Calculated properties

ZrAl31Bi16Sb16 (space group C2) / r2SCAN+rVV10 / bulk modulus: 51 GPa